Simulation summary

When a vanadium-on-Zr substitution in Ti₇Zr₅O₂₄ in Pc (site 2a at 0 0.08 0) is calculated with r²SCAN with HSE06 band edges (remark: further charges may be stable; Its formation energy is below zero at every Fermi level, so either the crystal takes up this defect in bulk, or a competing phase that would limit it isn't listed), the (+1/0) defect level above the top of the valence band is 2.88 eV, the (+1/0) defect level below the bottom of the conduction band is 1.96 eV, the (0/-1) defect level above the top of the valence band is 3.44 eV, the (0/-1) defect level below the bottom of the conduction band is 1.40 eV, the (-1/-2) defect level above the top of the valence band is 4.23 eV and the (-1/-2) defect level below the bottom of the conduction band is 0.61 eV.
When the point defect Ptᵢ in anatase (titanium dioxide) is calculated with r²SCAN with HSE06 band edges (remark: further charges may be stable), the (+5/+4) defect level above the top of the valence band is 0.54 eV.
We ran r²SCAN with HSE06 band edges on the point defect Alᵢ in Al₃GaAs₄ in P4̄3m (remark: further charges may be stable) and found that its (+3/+1) defect level above the top of the valence band is 0.45 eV and its (+3/+1) defect level below the bottom of the conduction band is 1.45 eV.
We ran r²SCAN+rVV10 with HSE06 band edges on the point defect Mg(Ba) in Mg₂BaP₂ in P3̄m1 (remark: further charges may be stable) and found that its (+2/0) defect level above the top of the valence band is 0.01 eV.
When the point defect O(As) in SnIn₂MgAs₄ in I4̄2m is calculated with HSE06 hybrid DFT, the (+1/-1) defect level above the top of the valence band is 0.78 eV and the (+1/-1) defect level below the bottom of the conduction band is 0.14 eV.
When O vacancy in Ba2Si3O8 in P21/c (site 4e at 0.23 0.23 0.48) is calculated with DD-RSH-CAM (remark: further charges may be stable), the (+2/0) defect level above the top of the valence band is 5.01 eV and the (+2/0) defect level below the bottom of the conduction band is 3.75 eV.
When the point defect V(H) in laurionite-type lead hydroxyiodide is calculated with DD-RSH-CAM, the (+1/-1) defect level above the top of the valence band is 0.96 eV and the (+1/-1) defect level below the bottom of the conduction band is 3.27 eV.
When the point defect Nᵢ in Sc₅YN₆ in C2/m is calculated with r²SCAN with HSE06 band edges (remark: further charges may be stable), the (+3/+2) defect level above the top of the valence band is 0.04 eV, the (+3/+2) defect level below the bottom of the conduction band is 0.91 eV and the (+2/+1) defect level above the top of the valence band is 0.13 eV.
When the point defect As(Si) in CuSi₂P₃ in Cc (site 4a at 0.48 0.08 0.5) is calculated with DD-RSH-CAM, the (+1/0) defect level above the top of the valence band is 0.78 eV and the (+1/0) defect level below the bottom of the conduction band is 0.13 eV.
We ran HSE06 hybrid DFT on the point defect Zn(Ba) in α-Zn₂BaAs₂ and found that its (0/-2) defect level above the top of the valence band is 0.35 eV and its (0/-2) defect level below the bottom of the conduction band is 0.43 eV.
We ran r²SCAN with HSE06 band edges on the point defect Hf(Ba) in Hf₃Ba₂O₈ in C2/m and found that its (+2/0) defect level above the top of the valence band is 4.82 eV and its (+2/0) defect level below the bottom of the conduction band is 0.89 eV.
When interstitial H in Ga2SbAs in I-42d is calculated with HSE06 hybrid DFT, the (+1/-1) defect level above the top of the valence band is 0.64 eV and the (+1/-1) defect level below the bottom of the conduction band is 0.43 eV.
We ran r²SCAN with HSE06 band edges on the point defect W(Mg) in double perovskite calcium magnesium tungstate and found that its (+2/+1) defect level above the top of the valence band is 3.90 eV, its (+2/+1) defect level below the bottom of the conduction band is 0.95 eV, its (+1/0) defect level above the top of the valence band is 4.43 eV, its (+1/0) defect level below the bottom of the conduction band is 0.42 eV, its (0/-1) defect level above the top of the valence band is 4.60 eV and its (0/-1) defect level below the bottom of the conduction band is 0.25 eV.
When the point defect W(Ta) in M-type terbium tantalate is calculated with r²SCAN with HSE06 band edges (remark: further charges may be stable; 4f levels left out), the (+1/0) defect level above the top of the valence band is 4.02 eV, the (+1/0) defect level below the bottom of the conduction band is 1.69 eV, the (0/-1) defect level above the top of the valence band is 4.71 eV, the (0/-1) defect level below the bottom of the conduction band is 0.99 eV, the (-1/-3) defect level above the top of the valence band is 5.47 eV and the (-1/-3) defect level below the bottom of the conduction band is 0.23 eV.
We ran r2SCAN meta-GGA on a nickel dopant on a zinc site (Ni_Zn) in InGaZnO4 glass (⟨…⟩ over sites) (remark: the same calculation in HSE06 failed its lab check; a learned potential made the glass) and found that its (+1/0) defect level above the top of the valence band is 0.61 eV.
When the point defect Ta(In) in indium arsenide is calculated with HSE06 hybrid DFT (remark: further charges may be stable), the (+2/+1) defect level above the top of the valence band is 0.33 eV and the (+2/+1) defect level below the bottom of the conduction band is 0.10 eV.